Relaxed structures from a DFT study of a neutral Se atom on Ge's site in clean Ge(111)-2×2 with adatoms

They can include metastable forms and reference structures, such as a clean host or a free molecule. Learned potentials proposed many of the starting structures, and made any amorphous part.

A slab (Ge122H12Se), relaxed in r2SCAN+rVV10 with the first 36 atoms held:
135
Lattice="13.8573 0 0 6.9286 12.0007 0 0 0 30" pbc="T T F"
H 4.619 0 6
H 11.548 0 6
H 1.155 2 6
H 8.083 2 6
H 4.619 4 6
H 11.548 4 6
H 8.083 6 6
H 15.012 6 6
H 4.619 8.001 6
H 11.548 8.001 6
H 8.083 10.001 6
H 15.012 10.001 6
Ge 4.619 0 7.54
Ge 11.548 0 7.54
Ge 1.155 2 7.54
Ge 8.083 2 7.54
Ge 4.619 4 7.54
Ge 11.548 4 7.54
Ge 8.083 6 7.54
Ge 15.012 6 7.54
Ge 4.619 8.001 7.54
Ge 11.548 8.001 7.54
Ge 8.083 10.001 7.54
Ge 15.012 10.001 7.54
Ge 0 0 8.357
Ge 6.929 0 8.357
Ge 3.464 2 8.357
Ge 10.393 2 8.357
Ge 6.929 4 8.357
Ge 13.857 4 8.357
Ge 3.464 6 8.357
Ge 10.393 6 8.357
Ge 6.929 8.001 8.357
Ge 13.857 8.001 8.357
Ge 10.393 10.001 8.357
Ge 17.322 10.001 8.357
Ge 0.005 0.009 10.792
Ge 3.45 2.001 10.789
Ge 10.393 2 10.806
Ge 6.933 4.01 10.792
Ge 13.862 3.993 10.792
Ge 3.464 6.001 10.805
Ge 10.382 6.001 10.792
Ge 6.935 7.99 10.79
Ge 13.864 8.013 10.789
Ge 10.393 10.001 10.805
Ge 17.311 10.001 10.792
Ge 13.861 11.993 10.792
Ge 2.309 0 11.63
Ge 9.238 -0.001 11.632
Ge 5.769 2 11.551
Ge 12.703 2 11.632
Ge 2.309 4 11.63
Ge 9.238 4 11.632
Ge 5.775 6 11.63
Ge 12.705 6.005 11.551
Ge 9.238 7.999 11.63
Ge 16.167 8.001 11.63
Ge 5.776 9.997 11.551
Ge 12.703 10.001 11.63
Ge 5.758 2 13.973
Ge 12.711 6.014 13.973
Ge 5.782 9.986 13.972
Ge 2.305 0.005 14.088
Ge 12.718 2 14.093
Ge 9.231 4.013 14.093
Ge 16.162 3.995 14.089
Ge 5.781 5.998 14.089
Ge 9.237 7.994 14.089
Ge 16.165 8.007 14.088
Ge 12.709 10.002 14.089
Ge 16.16 11.987 14.093
Ge 8.036 1.999 14.837
Ge 11.573 4.041 14.836
Ge 18.501 11.957 14.837
Ge 4.635 0.027 14.862
Ge 1.161 1.999 14.947
Ge 4.635 3.97 14.862
Ge 8.081 6.004 14.947
Ge 14.98 6.001 14.862
Ge 4.637 8.027 14.861
Ge 11.566 7.972 14.862
Ge 8.052 9.999 14.862
Ge 15.01 9.994 14.947
Ge 4.67 0.085 17.317
Ge 7.866 2 17.283
Ge 4.672 3.914 17.317
Ge 11.657 4.189 17.283
Ge 14.912 5.999 17.317
Ge 11.596 7.912 17.317
Ge 18.524 8.089 17.317
Ge 7.983 10.003 17.317
Ge 18.585 11.813 17.283
Ge 1.163 2 17.419
Se 10.394 1.998 17.418
Ge 8.08 6.006 17.419
Ge 15.008 9.993 17.419
Ge 3.466 5.999 17.751
Ge 10.394 9.999 17.751
Ge 0.032 0.019 18.333
Ge 3.46 1.999 18.292
Ge 6.931 4.037 18.333
Ge 13.89 3.979 18.332
Ge 10.36 6.017 18.333
Ge 6.932 7.995 18.291
Ge 13.86 8.004 18.292
Ge 17.289 9.982 18.333
Ge 13.859 11.962 18.332
Ge 10.388 2.009 20.094
Ge 17.315 6.011 20.139
Ge 10.387 10.012 20.139
Ge 6.894 0.144 20.826
Ge 3.636 2.006 20.795
Ge 6.889 3.861 20.827
Ge 13.751 4.102 20.826
Ge 10.533 5.965 20.828
Ge 13.766 7.855 20.795
Ge 6.842 8.15 20.795
Ge 17.462 10.049 20.828
Ge 20.674 11.903 20.828
Ge 16.21 4.093 21.3
Ge 5.672 5.995 21.299
Ge 16.218 7.925 21.302
Ge 9.294 8.086 21.3
Ge 12.601 10.009 21.3
Ge 9.278 11.918 21.303
Ge 9.345 0.189 21.371
Ge 12.486 2.002 21.372
Ge 9.341 3.821 21.373
Ge 5.78 2 22.032
Ge 12.7 5.995 22.032
Ge 19.628 10.005 22.032
Ge 17.321 6.002 22.724
Ge 10.392 10.002 22.724
Ge 10.39 2.006 23.026

A slab (Ge122H12Se), relaxed in r2SCAN+rVV10 with the first 36 atoms held:
135
Lattice="13.8573 0 0 6.9286 12.0007 0 0 0 30" pbc="T T F"
H 4.619 0 6
H 11.548 0 6
H 1.155 2 6
H 8.083 2 6
H 4.619 4 6
H 11.548 4 6
H 8.083 6 6
H 15.012 6 6
H 4.619 8.001 6
H 11.548 8.001 6
H 8.083 10.001 6
H 15.012 10.001 6
Ge 4.619 0 7.54
Ge 11.548 0 7.54
Ge 1.155 2 7.54
Ge 8.083 2 7.54
Ge 4.619 4 7.54
Ge 11.548 4 7.54
Ge 8.083 6 7.54
Ge 15.012 6 7.54
Ge 4.619 8.001 7.54
Ge 11.548 8.001 7.54
Ge 8.083 10.001 7.54
Ge 15.012 10.001 7.54
Ge 0 0 8.357
Ge 6.929 0 8.357
Ge 3.464 2 8.357
Ge 10.393 2 8.357
Ge 6.929 4 8.357
Ge 13.857 4 8.357
Ge 3.464 6 8.357
Ge 10.393 6 8.357
Ge 6.929 8.001 8.357
Ge 13.857 8.001 8.357
Ge 10.393 10.001 8.357
Ge 17.322 10.001 8.357
Ge 0.005 0.01 10.794
Ge 3.451 2 10.79
Ge 10.398 1.998 10.805
Ge 6.933 4.009 10.791
Ge 13.858 3.993 10.792
Ge 10.389 6.003 10.791
Ge 17.317 6.005 10.805
Ge 6.932 8 10.791
Ge 13.862 8.009 10.794
Ge 10.395 10.004 10.805
Ge 17.315 9.998 10.792
Ge 13.863 11.989 10.79
Ge 5.772 1.996 11.547
Ge 2.309 0 11.634
Ge 12.708 2 11.639
Ge 9.242 4 11.617
Ge 16.162 4 11.624
Ge 5.774 6.004 11.617
Ge 12.707 6.001 11.571
Ge 9.239 8.001 11.619
Ge 16.165 8.005 11.638
Ge 12.704 9.999 11.635
Ge 19.631 10.005 11.572
Ge 16.17 11.995 11.624
Ge 5.766 1.986 13.967
Ge 12.713 6 13.999
Ge 19.627 10.01 14
Ge 2.304 0.005 14.095
Ge 12.717 1.999 14.101
Ge 9.254 4.004 14.07
Ge 16.146 3.996 14.081
Ge 5.771 6.016 14.071
Ge 9.243 8.007 14.074
Ge 16.161 8.012 14.1
Ge 12.712 9.998 14.097
Ge 16.175 11.98 14.081
Ge 8.052 1.995 14.801
Ge 4.633 3.97 14.803
Ge 4.634 0.024 14.869
Ge 11.574 4.029 14.872
Ge 8.085 5.999 14.883
Ge 14.988 6.004 14.888
Ge 11.565 7.966 14.868
Ge 18.492 8.037 14.872
Ge 8.048 9.996 14.869
Ge 18.493 11.98 14.889
Ge 1.164 1.999 14.965
Ge 15.01 10.006 14.965
Ge 8.053 1.924 17.238
Ge 4.572 3.934 17.241
Ge 4.662 0.074 17.325
Ge 11.619 4.084 17.323
Ge 14.96 6.002 17.342
Ge 8.131 6.08 17.344
Ge 11.582 7.913 17.322
Ge 18.516 8.104 17.323
Ge 7.994 9.985 17.323
Ge 18.506 11.955 17.344
Ge 1.176 2.013 17.445
Ge 15.015 10.026 17.444
Ge 10.392 9.993 17.748
Ge 10.42 2.047 17.86
Ge 3.496 6.046 17.858
Se 6.93 3.996 18.147
Ge 0.009 0.003 18.294
Ge 6.909 0.011 18.339
Ge 3.486 1.987 18.342
Ge 13.878 4.003 18.312
Ge 10.399 5.972 18.321
Ge 6.906 7.991 18.322
Ge 13.86 8.01 18.291
Ge 17.317 10.018 18.313
Ge 10.378 9.999 20.141
Ge 10.324 1.998 20.242
Ge 3.488 5.942 20.241
Ge 13.769 4.106 20.807
Ge 10.528 5.98 20.827
Ge 13.79 7.84 20.787
Ge 6.84 8.104 20.828
Ge 17.459 9.979 20.806
Ge 20.673 11.864 20.789
Ge 6.875 0.125 20.853
Ge 3.601 2.017 20.856
Ge 6.845 3.863 21.272
Ge 9.288 8.088 21.319
Ge 12.591 9.981 21.297
Ge 9.272 11.899 21.307
Ge 9.311 0.077 21.418
Ge 12.568 1.985 21.378
Ge 16.198 4.099 21.417
Ge 16.219 7.879 21.378
Ge 9.29 3.901 21.501
Ge 5.655 5.995 21.498
Ge 12.701 5.984 22.025
Ge 19.62 9.988 22.027
Ge 5.715 1.892 22.141
Ge 10.391 9.994 22.739
Ge 10.447 1.96 22.935
Ge 17.256 6.028 22.934

A slab (Ge122H12Se), relaxed in r2SCAN+rVV10 with the first 36 atoms held:
135
Lattice="13.8573 0 0 6.9286 12.0007 0 0 0 30" pbc="T T F"
H 4.619 0 6
H 11.548 0 6
H 1.155 2 6
H 8.083 2 6
H 4.619 4 6
H 11.548 4 6
H 8.083 6 6
H 15.012 6 6
H 4.619 8.001 6
H 11.548 8.001 6
H 8.083 10.001 6
H 15.012 10.001 6
Ge 4.619 0 7.54
Ge 11.548 0 7.54
Ge 1.155 2 7.54
Ge 8.083 2 7.54
Ge 4.619 4 7.54
Ge 11.548 4 7.54
Ge 8.083 6 7.54
Ge 15.012 6 7.54
Ge 4.619 8.001 7.54
Ge 11.548 8.001 7.54
Ge 8.083 10.001 7.54
Ge 15.012 10.001 7.54
Ge 0 0 8.357
Ge 6.929 0 8.357
Ge 3.464 2 8.357
Ge 10.393 2 8.357
Ge 6.929 4 8.357
Ge 13.857 4 8.357
Ge 3.464 6 8.357
Ge 10.393 6 8.357
Ge 6.929 8.001 8.357
Ge 13.857 8.001 8.357
Ge 10.393 10.001 8.357
Ge 17.322 10.001 8.357
Ge 0.006 0.006 10.793
Ge 3.45 1.999 10.793
Ge 10.407 1.977 10.807
Ge 6.895 4.007 10.787
Ge 13.872 3.99 10.792
Ge 10.402 6.028 10.791
Ge 17.316 6.002 10.806
Ge 6.932 7.996 10.792
Ge 13.866 8.01 10.793
Ge 10.395 10.006 10.806
Ge 17.314 9.997 10.793
Ge 13.86 11.983 10.791
Ge 9.227 4.006 11.49
Ge 2.309 0 11.636
Ge 5.769 1.984 11.564
Ge 12.716 2.003 11.638
Ge 2.315 3.998 11.643
Ge 5.769 6.01 11.633
Ge 12.719 5.995 11.57
Ge 9.234 8.007 11.632
Ge 16.168 8.002 11.638
Ge 5.774 10.002 11.569
Ge 12.704 9.994 11.64
Ge 16.16 11.99 11.636
Ge 5.733 1.989 13.988
Ge 12.738 6.021 13.996
Ge 5.785 9.99 13.993
Ge 12.735 1.982 14.097
Ge 2.303 3.988 14.104
Se 9.237 3.994 14.078
Ge 5.757 5.992 14.089
Ge 9.258 8.005 14.088
Ge 16.181 8.001 14.097
Ge 12.722 9.999 14.099
Ge 9.24 11.994 14.094
Ge 16.174 11.97 14.093
Ge 4.628 0.008 14.883
Ge 7.955 1.867 14.931
Ge 4.629 3.964 14.89
Ge 11.741 4.041 14.946
Ge 15.009 6.005 14.895
Ge 4.644 8.033 14.882
Ge 11.58 7.971 14.886
Ge 8.054 9.998 14.876
Ge 18.504 11.964 14.876
Ge 1.171 1.988 14.971
Ge 8.019 6.105 15.011
Ge 15.019 9.986 14.969
Ge 4.672 0.07 17.334
Ge 4.662 3.918 17.343
Ge 14.939 5.993 17.344
Ge 11.606 7.922 17.339
Ge 4.669 8.061 17.333
Ge 8.008 9.991 17.327
Ge 18.533 11.907 17.328
Ge 1.164 1.993 17.446
Ge 8.003 1.996 17.365
Ge 11.611 4.071 17.369
Ge 15.023 9.991 17.445
Ge 8.093 5.988 17.475
Ge 10.411 1.984 17.746
Ge 3.473 5.991 17.795
Ge 10.404 9.994 17.767
Ge 3.467 1.987 18.304
Ge 6.926 3.997 18.316
Ge 13.886 3.987 18.319
Ge 10.404 6.001 18.309
Ge 6.936 7.998 18.294
Ge 13.874 7.996 18.306
Ge 17.327 9.988 18.296
Ge 6.944 11.996 18.291
Ge 13.866 11.977 18.305
Ge 10.391 2.011 20.139
Ge 3.473 5.99 20.189
Ge 10.4 9.994 20.16
Ge 6.848 0.131 20.809
Ge 3.631 2.002 20.805
Ge 6.839 3.865 20.818
Ge 13.801 4.138 20.823
Ge 10.569 6.003 20.812
Ge 13.795 7.853 20.808
Ge 6.851 8.124 20.793
Ge 17.497 9.989 20.795
Ge 6.848 11.847 20.792
Ge 9.302 0.084 21.301
Ge 12.604 1.994 21.304
Ge 9.295 3.906 21.319
Ge 9.296 8.091 21.33
Ge 12.604 9.987 21.331
Ge 9.296 11.901 21.32
Ge 2.375 4.087 21.371
Ge 5.665 6.002 21.375
Ge 16.241 7.897 21.353
Ge 5.787 9.985 22.038
Ge 5.778 1.991 22.051
Ge 12.716 5.997 22.055
Ge 10.405 1.985 22.732
Ge 3.478 6.004 22.838
Ge 10.392 9.995 22.768

A slab (Ge122H12Se), relaxed in r2SCAN+rVV10 with the first 36 atoms held:
135
Lattice="13.8573 0 0 6.9286 12.0007 0 0 0 30" pbc="T T F"
H 4.619 0 6
H 11.548 0 6
H 1.155 2 6
H 8.083 2 6
H 4.619 4 6
H 11.548 4 6
H 8.083 6 6
H 15.012 6 6
H 4.619 8.001 6
H 11.548 8.001 6
H 8.083 10.001 6
H 15.012 10.001 6
Ge 4.619 0 7.54
Ge 11.548 0 7.54
Ge 1.155 2 7.54
Ge 8.083 2 7.54
Ge 4.619 4 7.54
Ge 11.548 4 7.54
Ge 8.083 6 7.54
Ge 15.012 6 7.54
Ge 4.619 8.001 7.54
Ge 11.548 8.001 7.54
Ge 8.083 10.001 7.54
Ge 15.012 10.001 7.54
Ge 0 0 8.357
Ge 6.929 0 8.357
Ge 3.464 2 8.357
Ge 10.393 2 8.357
Ge 6.929 4 8.357
Ge 13.857 4 8.357
Ge 3.464 6 8.357
Ge 10.393 6 8.357
Ge 6.929 8.001 8.357
Ge 13.857 8.001 8.357
Ge 10.393 10.001 8.357
Ge 17.322 10.001 8.357
Ge 0.007 0.005 10.792
Ge 3.448 2 10.793
Ge 10.41 1.971 10.807
Ge 6.893 4.009 10.79
Ge 13.871 3.992 10.792
Ge 10.403 6.033 10.792
Ge 17.315 6.002 10.806
Ge 6.93 7.998 10.792
Ge 13.866 8.013 10.793
Ge 10.395 10.007 10.806
Ge 17.314 9.996 10.793
Ge 13.859 11.985 10.791
Ge 9.233 4.004 11.485
Ge 2.308 0.001 11.638
Ge 5.768 1.984 11.564
Ge 12.718 2.002 11.637
Ge 2.314 4 11.645
Ge 5.768 6.012 11.637
Ge 12.719 5.998 11.567
Ge 9.231 8.01 11.634
Ge 16.167 8.002 11.641
Ge 12.703 9.996 11.641
Ge 19.631 10.003 11.57
Ge 16.159 11.987 11.636
Ge 5.731 1.999 13.985
Ge 12.73 6.03 13.989
Ge 5.779 9.991 13.993
Ge 2.306 0 14.095
Ge 12.728 1.978 14.094
Se 9.23 4 14.076
Ge 16.159 3.993 14.104
Ge 5.752 5.993 14.093
Ge 9.255 8.011 14.09
Ge 16.173 8.002 14.099
Ge 12.718 10.004 14.099
Ge 16.177 11.969 14.092
Ge 4.629 0.017 14.885
Ge 7.958 1.869 14.936
Ge 4.626 3.967 14.899
Ge 11.725 4.042 14.941
Ge 14.995 6.002 14.9
Ge 4.639 8.036 14.892
Ge 11.576 7.977 14.889
Ge 8.047 10.002 14.882
Ge 18.502 11.962 14.883
Ge 1.167 1.996 14.975
Ge 8.015 6.114 15.026
Ge 15.014 9.988 14.973
Ge 4.664 0.078 17.337
Ge 4.653 3.929 17.348
Ge 14.942 5.998 17.347
Ge 11.606 7.924 17.342
Ge 4.658 8.057 17.341
Ge 7.999 9.992 17.333
Ge 18.528 11.904 17.335
Ge 1.161 1.998 17.449
Ge 7.997 2.003 17.374
Ge 11.6 4.074 17.375
Ge 15.02 9.992 17.449
Ge 8.086 5.988 17.491
Ge 10.406 1.982 17.747
Ge 3.468 5.994 17.827
Ge 10.398 9.997 17.757
Ge 0.012 0 18.293
Ge 3.462 1.995 18.312
Ge 6.914 4 18.328
Ge 13.881 3.993 18.318
Ge 10.399 6.008 18.314
Ge 6.926 8 18.307
Ge 13.871 7.997 18.314
Ge 17.322 9.987 18.306
Ge 13.859 11.978 18.302
Ge 10.386 2.014 20.137
Ge 10.391 10.001 20.148
Ge 3.466 6.001 20.213
Ge 6.842 0.14 20.808
Ge 3.618 2.029 20.815
Ge 6.822 3.884 20.831
Ge 13.812 4.145 20.825
Ge 10.567 6.006 20.816
Ge 13.808 7.854 20.816
Ge 6.832 8.111 20.812
Ge 17.478 9.974 20.807
Ge 6.842 11.853 20.794
Ge 9.298 0.083 21.298
Ge 12.602 2.005 21.3
Ge 9.282 3.912 21.311
Ge 9.284 8.093 21.316
Ge 12.6 9.988 21.314
Ge 9.294 11.916 21.308
Ge 2.382 4.116 21.417
Ge 5.633 6.002 21.423
Ge 16.242 7.881 21.409
Ge 5.77 1.996 22.05
Ge 5.776 9.991 22.033
Ge 12.715 5.999 22.051
Ge 10.398 1.991 22.72
Ge 10.389 10.001 22.737
Ge 3.466 6.005 22.956

A slab (Ge122H12Se), relaxed in r2SCAN+rVV10 with the first 36 atoms held:
135
Lattice="13.8573 0 0 6.9286 12.0007 0 0 0 30" pbc="T T F"
H 4.619 0 6
H 11.548 0 6
H 1.155 2 6
H 8.083 2 6
H 4.619 4 6
H 11.548 4 6
H 8.083 6 6
H 15.012 6 6
H 4.619 8.001 6
H 11.548 8.001 6
H 8.083 10.001 6
H 15.012 10.001 6
Ge 4.619 0 7.54
Ge 11.548 0 7.54
Ge 1.155 2 7.54
Ge 8.083 2 7.54
Ge 4.619 4 7.54
Ge 11.548 4 7.54
Ge 8.083 6 7.54
Ge 15.012 6 7.54
Ge 4.619 8.001 7.54
Ge 11.548 8.001 7.54
Ge 8.083 10.001 7.54
Ge 15.012 10.001 7.54
Ge 0 0 8.357
Ge 6.929 0 8.357
Ge 3.464 2 8.357
Ge 10.393 2 8.357
Ge 6.929 4 8.357
Ge 13.857 4 8.357
Ge 3.464 6 8.357
Ge 10.393 6 8.357
Ge 6.929 8.001 8.357
Ge 13.857 8.001 8.357
Ge 10.393 10.001 8.357
Ge 17.322 10.001 8.357
Ge 13.858 0.008 10.793
Ge 3.412 2 10.794
Ge 10.402 1.999 10.804
Ge 6.955 4.045 10.794
Ge 13.854 3.992 10.79
Ge 10.386 6.004 10.793
Ge 17.317 6.009 10.803
Ge 6.937 7.999 10.79
Ge 13.863 8.009 10.791
Ge 10.389 9.993 10.804
Ge 17.311 10 10.791
Ge 13.876 11.968 10.799
Ge 5.767 2.013 11.43
Ge 9.25 0.003 11.64
Ge 12.709 1.998 11.642
Ge 9.255 3.997 11.64
Ge 16.158 4.013 11.631
Ge 5.767 6.015 11.631
Ge 12.706 6.001 11.56
Ge 9.236 7.994 11.642
Ge 16.164 8.006 11.637
Ge 5.771 9.998 11.56
Ge 12.694 9.992 11.64
Ge 9.233 11.984 11.64
Se 5.772 2.003 13.95
Ge 12.715 5.993 13.98
Ge 5.773 9.986 13.98
Ge 12.705 1.99 14.1
Ge 9.266 4.031 14.097
Ge 16.132 3.985 14.085
Ge 5.804 6.023 14.084
Ge 9.245 7.993 14.1
Ge 16.165 8.004 14.093
Ge 12.723 9.97 14.097
Ge 9.197 11.992 14.097
Ge 16.182 11.968 14.097
Ge 11.591 4.032 14.88
Ge 4.582 4.066 14.921
Ge 14.978 6.007 14.877
Ge 11.572 7.948 14.881
Ge 18.487 8.033 14.877
Ge 8.034 9.979 14.879
Ge 18.509 11.953 14.882
Ge 8.202 2.003 14.966
Ge 15.003 1.991 14.971
Ge 8.095 6.003 14.971
Ge 15.017 9.992 14.974
Ge 11.485 11.897 14.966
Ge 11.585 4.079 17.326
Ge 14.914 5.997 17.328
Ge 11.594 7.925 17.329
Ge 4.669 8.083 17.328
Ge 7.994 10.007 17.327
Ge 18.517 11.923 17.329
Ge 4.676 0.092 17.395
Ge 7.974 1.996 17.395
Ge 15.001 1.997 17.444
Ge 4.675 3.903 17.37
Ge 8.091 6.007 17.444
Ge 15.017 9.992 17.447
Ge 10.391 1.999 17.738
Ge 17.319 6.004 17.734
Ge 10.393 10 17.736
Ge 13.854 0.002 18.303
Ge 3.436 2.001 18.327
Ge 6.941 4.024 18.328
Ge 13.853 3.992 18.296
Ge 10.392 6.003 18.304
Ge 6.936 7.999 18.295
Ge 13.86 8.003 18.302
Ge 17.317 9.999 18.303
Ge 13.873 11.972 18.342
Ge 17.316 6.008 20.128
Ge 10.362 2.005 20.154
Ge 10.403 10.029 20.152
Ge 6.859 0.124 20.841
Ge 3.62 1.991 20.826
Ge 6.86 3.861 20.827
Ge 13.756 4.128 20.797
Ge 10.538 6.003 20.804
Ge 13.756 7.873 20.803
Ge 6.864 8.151 20.797
Ge 17.48 10.026 20.805
Ge 20.706 11.878 20.804
Ge 12.557 1.996 21.33
Ge 16.212 4.095 21.3
Ge 5.667 6.007 21.3
Ge 16.212 7.921 21.294
Ge 9.311 8.12 21.324
Ge 9.307 0.124 21.37
Ge 9.308 3.89 21.364
Ge 12.564 10.003 21.363
Ge 9.295 11.887 21.357
Ge 5.774 1.998 22.049
Ge 12.695 5.998 22.03
Ge 5.778 10.005 22.03
Ge 17.317 6.007 22.718
Ge 10.408 2.007 22.872
Ge 10.379 9.991 22.855

A slab (Ge122H12Se), relaxed in r2SCAN+rVV10 with the first 36 atoms held:
135
Lattice="13.8573 0 0 6.9286 12.0007 0 0 0 30" pbc="T T F"
H 4.619 0 6
H 11.548 0 6
H 1.155 2 6
H 8.083 2 6
H 4.619 4 6
H 11.548 4 6
H 8.083 6 6
H 15.012 6 6
H 4.619 8.001 6
H 11.548 8.001 6
H 8.083 10.001 6
H 15.012 10.001 6
Ge 4.619 0 7.54
Ge 11.548 0 7.54
Ge 1.155 2 7.54
Ge 8.083 2 7.54
Ge 4.619 4 7.54
Ge 11.548 4 7.54
Ge 8.083 6 7.54
Ge 15.012 6 7.54
Ge 4.619 8.001 7.54
Ge 11.548 8.001 7.54
Ge 8.083 10.001 7.54
Ge 15.012 10.001 7.54
Ge 0 0 8.357
Ge 6.929 0 8.357
Ge 3.464 2 8.357
Ge 10.393 2 8.357
Ge 6.929 4 8.357
Ge 13.857 4 8.357
Ge 3.464 6 8.357
Ge 10.393 6 8.357
Ge 6.929 8.001 8.357
Ge 13.857 8.001 8.357
Ge 10.393 10.001 8.357
Ge 17.322 10.001 8.357
Ge 13.859 0.009 10.793
Ge 3.422 2 10.795
Ge 10.4 2 10.804
Ge 6.951 4.043 10.792
Ge 13.857 3.992 10.791
Ge 10.385 6.005 10.792
Ge 17.316 6.008 10.803
Ge 6.934 7.998 10.792
Ge 13.862 8.008 10.793
Ge 10.388 9.994 10.804
Ge 17.312 9.998 10.791
Ge 13.876 11.966 10.794
Ge 5.777 2.007 11.427
Ge 9.249 0.001 11.634
Ge 12.709 1.999 11.639
Ge 9.252 3.999 11.634
Ge 16.161 4.011 11.635
Ge 5.765 6.013 11.635
Ge 12.703 5.999 11.562
Ge 9.234 7.995 11.641
Ge 16.162 8.005 11.638
Ge 12.693 9.992 11.64
Ge 19.629 10.001 11.562
Ge 9.234 11.988 11.64
Se 5.774 1.999 13.958
Ge 12.7 5.995 13.983
Ge 19.621 9.998 13.983
Ge 12.706 1.995 14.096
Ge 9.257 4.031 14.09
Ge 16.132 3.997 14.091
Ge 5.788 6.035 14.091
Ge 9.234 7.997 14.099
Ge 16.158 8.002 14.095
Ge 12.714 9.963 14.097
Ge 9.2 11.992 14.097
Ge 16.177 11.967 14.089
Ge 8.181 2 14.934
Ge 11.581 4.029 14.874
Ge 4.57 4.09 14.935
Ge 14.963 6.007 14.875
Ge 11.56 7.949 14.879
Ge 18.481 8.045 14.875
Ge 8.027 9.987 14.876
Ge 18.502 11.967 14.877
Ge 15.005 1.996 14.965
Ge 8.084 6.005 14.965
Ge 15.011 9.992 14.967
Ge 11.488 11.893 14.957
Ge 11.589 4.082 17.324
Ge 14.918 5.999 17.327
Ge 11.593 7.926 17.328
Ge 4.666 8.08 17.326
Ge 7.994 10.004 17.325
Ge 18.518 11.92 17.328
Ge 4.672 0.093 17.387
Ge 7.972 1.997 17.375
Ge 15.004 1.998 17.439
Ge 4.669 3.906 17.375
Ge 8.085 6.006 17.439
Ge 15.013 9.993 17.44
Ge 10.394 2 17.734
Ge 17.32 6.001 17.732
Ge 10.392 10.001 17.735
Ge 13.857 0.004 18.296
Ge 3.438 2.001 18.327
Ge 6.939 4.02 18.321
Ge 13.857 3.993 18.293
Ge 10.387 6.003 18.294
Ge 6.933 7.998 18.294
Ge 13.859 8.003 18.299
Ge 17.314 9.997 18.295
Ge 13.87 11.978 18.327
Ge 10.369 2.005 20.143
Ge 17.317 5.999 20.141
Ge 10.402 10.031 20.156
Ge 6.842 0.129 20.825
Ge 3.615 1.999 20.826
Ge 6.839 3.862 20.819
Ge 13.773 4.143 20.794
Ge 10.545 6.012 20.796
Ge 13.763 7.873 20.8
Ge 6.854 8.141 20.795
Ge 17.482 10.006 20.798
Ge 6.854 11.862 20.797
Ge 9.295 0.102 21.332
Ge 12.586 1.999 21.295
Ge 9.292 3.908 21.327
Ge 16.222 4.106 21.326
Ge 5.653 6.007 21.319
Ge 16.215 7.908 21.304
Ge 9.301 8.116 21.313
Ge 12.567 10 21.362
Ge 9.298 11.892 21.36
Ge 12.697 6.002 22.031
Ge 5.776 10 22.031
Ge 5.771 1.997 22.052
Ge 10.406 2.006 22.77
Ge 17.314 6.017 22.773
Ge 10.376 9.984 22.844
